Simulation summary

Y₄O (No. 15) by vdW-DF-cx -> density of states within about 0.4 eV of the Fermi energy 1.261 states/eV per atom
Li₄Ag (No. 87) by MS-PBEl -> density of states within about 0.4 eV of the Fermi energy 0.375 states/eV per atom
ZrTaSiGe3 (Pmm2), 2 + 2 superlattice by WC -> density of states within about 0.4 eV of the Fermi energy 0.533 states/eV per atom
Zr4MnFeZn2 (Pmma), 2 + 2 superlattice by DFT (PBEsol) -> optical reflectivity at a wavelength of 589 nm 55.71 %, n at 589 nm 3.391, extinction coefficient k at 589 nm 3.368, n at 193 nm 1.162, extinction coefficient k at 193 nm 2.222
Hf₄Fe₃Ir (No. 123) by DFT (PBEsol) -> shear modulus (VRH average) 62.73 GPa, isotropic Young's modulus in the Voigt–Reuss–Hill (VRH) scheme 169.7 GPa, elastic constant C11 260.6 GPa, elastic constant C12 154.5 GPa, elastic constant C13 156.5 GPa, elastic constant C33 269.5 GPa
BaLiAs (No. 63) by DFT-LDA (remark: doubtful: it includes the strain energy of another functional's geometry) -> ΔH_f -0.9 eV per atom
SnGeS4 (I-4), 1 + 1 superlattice by r2SCAN meta-GGA -> bulk elastic modulus 19 GPa
FeCo₄ZnGa₂ (No. 123) by DFT-LDA -> volume per atom 11 A^3/atom